| crystal | symmetry | functional | result |
|---|---|---|---|
| Na2LuAgI6 | Fm-3m, no. 225 | PET-OMAD-S+D3(BJ) (machine-learned potential) | V/N 38.0 Å3/atom |
| Ba2TiSnO6 | Amm2, no. 38 | PBEsol+U | electron effective mass 0.32 m₀ |